Compound	Symmetry	Case	Theory	Result
Fe3 Mn3 Ni4 Pt2	No. 10	-	GGA-PBEsol	lattice constant a 7.463 Å; lattice constant b 2.651 Å; lattice constant c 7.863 Å; density 10.88 g/cm³; mean distance to the nearest neighbour 2.494 Å; β of the conventional cell 110.1 °
La1 O4 Sr1 V1	No. 107	-	r²SCAN	lattice constant a 3.868 Å; lattice constant c 12.59 Å; density 6.023 g/cm³; mean distance to the nearest neighbour 2.114 Å
LiAlSiGeO6	P2	-	HSE	lattice constant a 5.306 Å; lattice constant b 5.613 Å; lattice constant c 5.344 Å; density 2.768 g/cm³; mean distance to the nearest neighbour 1.695 Å; β of the conventional cell 119.6 °
Al5 Fe1 V2	No. 65	at a pressure of 5 GPa	GGA-PBEsol	lattice constant a 5.255 Å; lattice constant b 7.906 Å; lattice constant c 5.259 Å; density 4.449 g/cm³; mean distance to the nearest neighbour 2.600 Å; shortest distance from Al to its first shell of neighbours 2.574 Å